Crystal	Symmetry	Functional	Calculated E_gap [eV]
perovskite YGaO3	Pnma	DD-r2SCANH with spin-orbit coupling	6.9
orthorhombic HfSnO4	Cmmm	HSE06	4.2
monoclinic AgCdAlTe3	Cm	HSE06	1.3
trigonal Ti2SnO6	P-31m	HSE06	3.5